First-principles data

Formula & Symmetry & Case & Functional & Remark & Result \\
\hline
hexagonal Ru & P6_3/mmc & interstitial-interstitial B–O complex, 96-site cell, d(B–O) = 3.16 Å, 1 host neighbor in common, CN(B–Ru) = 6, CN(O–Ru) = 4 & RPBE on rescaled r2SCAN geometries & not checked against measurements; may not be converged with the cell's size & E_b (positive if bound) -0.159 eV \\
bare Au(111) slab & - & Al atom (in C2H6Al; bonded to 2 C, and to 2 Au of the surface) of the adsorbed product of the step AlMe3 → AlMe2* + Me*, surface coverage 0.86 nm⁻² & r2SCAN ΔSCF on r2SCAN+rVV10 geometries & not checked against measurements; the real surface's full reconstruction is left out; the product may have lower forms & core-level Al 2p3/2 binding-energy shift (relative to Al bonded to 3 C in gaseous AlMe3, after adding the adsorbate-free surface's work function) -1.74 eV; initial-state part of the Al 2p3/2 shift (relative to Al bonded to 3 C in gaseous AlMe3, after adding the adsorbate-free surface's work function) 1.31 eV; final-state (screening) part of the Al 2p3/2 shift (relative to Al bonded to 3 C in gaseous AlMe3, after adding the adsorbate-free surface's work function) -3.05 eV \\
zinc-blende ZnS & F-43m & Be migration by the vacancy mechanism, path: the lowest for long-range travel, on Zn's site, paired with a vacancy of Zn, charge -2 & DFT-r2SCAN & not checked against measurements & lowest eigenvalue of the saddle-point elastic dipole tensor relative to the orientation-averaged ground state (positive for lattice expansion) -0.1 eV; intermediate principal value of the saddle-point elastic dipole tensor relative to the orientation-averaged ground state (positive = expansive) 2.0 eV; highest principal value of the activation elastic dipole tensor (saddle point minus orientation-averaged ground state, positive for expansion) 6.1 eV \\
(2×1)-reconstructed Si0.5Ge0.5(100) surface with each dimer atom terminated by one chlorine atom & - & etch step (*Si)GeCl3 → *SiCl + GeCl2(g) (GeCl2 leaving; once the site has reacted with 2 Cl2), at the Ge that starts bonded to Cl at 2.18, Cl at 2.18, Cl at 2.20, Cl at 2.77 and Si at 2.53 Å, whose 2.18 Å bond breaks, whose 2.53 Å bond breaks, 1.22 nm² cell & r2SCAN+rVV10 & this method missed its lab check on barriers; a lower path may exist; includes the strain of a crowded layer; one random arrangement of the alloy & activation energy 0.41 eV \\
InAlP2 in the P-4m2 structure with 3.12% substitution of In by Si (3.4×10²⁰ cm⁻³) & - & ordered alloy phase, periodic dopants in the neutral charge state, undoped r2SCAN lattice vectors, spin-orbit effects omitted & DFT-r2SCAN & the same calculation in HSE06 missed its lab check & calculated ΔE_g (undoped host, same electron density, jellium background) -0.005 eV \\
orthorhombic TiSi2 & Cmcm & C49-type, a < c < b, sheared along [001] on (010), with the other five stress components relaxed & DFT-r2SCAN & - & modulus of rigidity at low strain 130 GPa \\
a free-standing (111) film of 6 cation layers cut from polar orthorhombic (Pca21) ZrO2 & - & polar axis c, 1×2 cell, with 2 × (OH⁻ added on the positive face and H⁺ added on the negative face), doped with 2 La for Zr and 1 O vacancy per 92 Å² cell, dopants in the middle layers & LDA on r2SCAN+rVV10 geometries & not checked against measurements; sensitive to the arrangement of H; its sign can depend on which middle layer the dopants took & doping-induced change in the vacuum level difference (positive polar surface minus negative polar surface) -0.73 eV \\
cubic Nb3Al & Pm-3n & free-standing [100] nanowire (d = 0.83 nm), 16 atoms/cell, cell formula Al4Nb12 & DFT-r2SCAN & magnetic here, unlike the bulk, perhaps spuriously & mean change in bond length after relaxation, relative to the as-cut structure -3.3 %; largest center-to-center distance between atoms across the nanowire 6.6 Å \\
the reaction SiH3CH3* → CH3* + SiH3* on Ru/Si-terminated CsCl-type RuSi(110) precovered with 14.4 Si per nm² & - & 0.97 nm² cell & harmonic transition-state theory on rev-vdW-DF2 & this method missed its lab check on clean surfaces' barriers & log₁₀ of the forward rate constant k_f (s⁻¹) at 200 °C -9.5; log₁₀ of the forward rate constant k_f (s⁻¹) at 300 °C -5.8; log₁₀ of the forward rate constant k_f (s⁻¹) at 400 °C -3.3; log10 of the reactive sticking coefficient at 300 °C -18.2 \\
F-terminated amorphous SiO2 (4.1 F nm⁻²) & - & C atom (bonded to H, 2 C and Hf; one of 5 alike) of intact adsorbed HfCp(NMe2)3, surface coverage 0.69 nm⁻² & r2SCAN ΔSCF on r2SCAN+rVV10 geometries & its lab check passed, but had no case like this; one small patch, and a learned potential made the glass; the surface is metastable, as it has a lower form & BE(C 1s) relative to E_vac of the surface prior to adsorption (single-line experimental calibration) 290.43 eV \\
amorphous Ga-Zn-O with Ga:Zn = 1:5 & - & Ga atom (bonded to 4 O; 3.99 Å from the defect) at an O vacancy holding two H (charge 0; as two H on metals; the missing O was bonded to 4 Zn; nearest metals Zn at 2.0 Å, Zn at 2.1 Å, Zn at 2.4 Å, Zn at 2.8 Å and Zn at 2.9 Å) & HSE06 on r2SCAN geometries & such values missed their lab check; a learned potential made the glass; includes a lasting rearrangement of the glass & ⁷¹Ga C_Q -11.8 MHz \\
reaction Si3H8* → SiH3SiH2* + SiH3* on Si-terminated PtSi(011) (axes b < a < c) precovered with 15.8 Si per nm² & - & cell cross-section 1.58 nm^2 & RPBE//rev-vdW-DF2 & the search may have missed a lower arrangement of the layer; the reactant is unbound in this method, so this means little & E_a from the adsorbed reactant 1.15 eV \\
4H-SiC & P6_3mc & complex of a phosphorus-for-carbon substitution and the oxygen interstitial, 4H polytype, charge 0, spin 1/2, on the quasi-cubic site of C, about C1 symmetry, nucleus: C with 4 Si at 1.84 to 1.89 Å, 1.87 Å from the atom with the most spin & DD-PBE0 on HSE06 geometries & this charge is never the stable one; probably depends on the cell's size; sensitive to the k-mesh & integrated spin magnetization in the atom's Voronoi volume 0.023 electrons \\
the aqueous oxidation of the Si-Si bond of SiH2(NH2)-SiH3 (a cluster model of silicon-rich nitride) by peracetic acid & - & 3 further explicit waters, etchant at 1 mol/L, multistep oxidation & r2SCAN-D4/SMD//B3LYP-D4 & this method missed its lab check & relative Gibbs energy of the intermediate adduct (25 °C, separated reactants taken as zero) -19.8 kJ mol⁻¹; relative free energy of TS2 with respect to the isolated reactants (2 Si-O bonds formed, Si-Si and O-O bonds broken, at 25 °C) -17.0 kJ mol⁻¹; Gibbs free energy of the product complex relative to the separated reactants at 25 °C -539.3 kJ mol⁻¹ \\
transition state for the gas-phase protolysis reaction WO(OH)3F + H2O → WO(OH)4 + HF & - & on the S = 0 spin surface & ωB97X-D3(BJ) & - & absolute value of the imaginary frequency 284 1/cm; q_Hirshfeld (first reactant fragment) -0.03 e \\
reaction 1/2 [ScI3]2(g) + 4 SiHCl3(g) → ScSi(s) + 3 SiCl3I(g) + 1/2 H2(g) + 3 HCl(g) & - & - & ωB97M(2) with measured sublimation enthalpies and rev-vdW-DF2's formation energy of the solid & the same calculation in ωB97M-V missed its lab check & enthalpy of reaction at 298 K 3.70 eV \\